DFT results

Formula & Symmetry & Case & Functional & Remark & Result \\
\hline
Hf$_2$Sn$_2$S$_5$Se$_3$ & Pm & - & revPBE0 & - & calculated largest E$_g$ near the Fermi energy 1.972 eV; calculated gap between the highest occupied and lowest unoccupied levels 1.972 eV \\
ordered WTe$_{0.75}$Se$_{2.25}$ & P1 & - & r²SCAN & doubtful: it includes the strain energy of another functional's geometry & enthalpy of formation -0.18 eV atom⁻¹ \\
Fe$_2$Co$_3$Pt & P$\bar{3}$m1 & - & PBEsol & - & average DOS within approximately ±0.4 eV of the Fermi level 0.951 states/eV per atom; spin polarization P close to the Fermi level -36.06 %; largest on-site spin moment 2.697 μB \\
zirconium orthosilicate (ZrSiO$_4$) & I4$_1$/amd & Cr incorporated on the Zr sublattice, substitution level 1/6 & LDA & - & total spin moment per cell 2 μB; largest on-site spin moment 1.980 μB \\
Ti$_2$WMoTe$_8$ & Pmm2 & neutral Te monovacancy (next to 1 Mo and 2 Ti), relative to the pure elements, supercell of 24 atoms & PET-MAD-S 1.6 (machine-learned potential) & doubtful: it includes the strain energy of another functional's geometry & formation energy E$_f$ 2.23 eV \\
CoPt$_2$Cu(11$\bar{2}$0) surface & R3m & film thickness 5.3 Å & r²SCAN & - & average nearest-neighbor distance 2.466 Å; film thickness measured between the outermost atomic centers 4.034 Å; separation of the closest pair of atoms 2.324 Å \\
NbCuAl$_2$ & P4/mmm & Co incorporated on the Cu sublattice, substitution level 1/8 & r²SCAN & - & ΔE$_{sub}$ 0.28 eV \\
potassium aurate (KAuO$_2$) & Cmcm & neutral K monovacancy, calculated in a cell of 48 atoms & r²SCAN+D3(BJ) & - & calculated largest E$_g$ near the Fermi energy 1.826 eV; calculated gap between the highest occupied and lowest unoccupied levels 0.000 eV \\
IrPTe & Pbca & As incorporated on the P sublattice, substitution level 1/8 & r²SCAN+rVV10 & - & calculated largest E$_g$ near the Fermi energy 1.053 eV; calculated gap between the highest occupied and lowest unoccupied levels 1.053 eV \\
Zr$_6$RhSb$_2$ & P31m & neutral Sb monovacancy, calculated in a cell of 27 atoms & r²SCAN & - & average displacement of first-nearest-neighbor atoms away from the defect site 0.002 Å; maximum atomic displacement in the host lattice 0.089 Å \\
TiWMn$_4$ & F$\bar{4}$3m & Mg incorporated on the Ti sublattice, substitution level 1/4 & r²SCAN & - & average DOS within approximately ±0.4 eV of the Fermi level 1.268 states/eV per atom \\
PtPdTe$_2$Se$_2$ & Pc & neutral Pt monovacancy, calculated in a cell of 24 atoms & r²SCAN & - & average displacement of first-nearest-neighbor atoms away from the defect site 0.050 Å; maximum atomic displacement in the host lattice 0.177 Å \\
Ti$_6$C$_3$N$_2$(110) surface & C2/m & film thickness 13.0 Å & HSE06 & doubtful: it includes the strain energy of another functional's geometry & surface formation energy 2.97 J m-2 \\
Ti$_3$WRu$_2$(110) surface & P4/mmm & film thickness 8.7 Å & PET-OMAD-S (machine-learned potential) & - & surface formation energy 2.60 J m-2 \\
VCr(110) surface & Imma & film thickness 5.8 Å & r²SCAN & - & calculated band gap E$_g$ 0.00 eV \\
Ca2PtAu & P4/mmm & (110) surface, 12.4 Å film & optB88-vdW & doubtful & average DOS within approximately ±0.2 eV of the Fermi level 0.443 states/eV per atom \\
K2FeC4O4 & Fddd & - & DD-r²SCANH & - & calculated largest E$_g$ near the Fermi energy 6.279 eV; calculated gap between the highest occupied and lowest unoccupied levels 6.279 eV \\
B20 PdAl & - & Ni incorporated on the Pd sublattice, substitution level 1/16 & LDA & - & average DOS within approximately ±0.4 eV of the Fermi level 0.281 states/eV per atom \\
ordered Hg$_{0.4}$Zn$_{0.6}$Se & Cm & Cd incorporated on the Zn sublattice (site 1 of 3), substitution level 1/9 & optB88-vdW+U & - & calculated gap between the highest occupied and lowest unoccupied levels 0.000 eV \\
Ca$_3$Y & P4/nmm & neutral Ca monovacancy (site 1 of 3), Ca-rich limit, 32-atom supercell & PBEsol & - & formation energy E$_f$ 1.19 eV \\
Cs$_2$Cd$_2$SnTe$_4$(010) surface & C2/m & film thickness 9.3 Å & r²SCAN & - & IP 4.10 eV \\
Ti$_4$RhAg(110) surface & P4/mmm & film thickness 4.2 Å & HSE06 & doubtful: it includes the strain energy of another functional's geometry & surface formation energy 2.10 J m-2 \\
Ag$_3$PTe$_4$(100) surface & Pmn2$_1$ & film thickness 8.6 Å & PBEsol & - & IP 4.64 eV \\
CuAl$_6$(001) surface & I4/mmm & film thickness 13.4 Å & SevenNet-l3i5 (machine-learned potential) & - & surface formation energy 0.81 J m-2 \\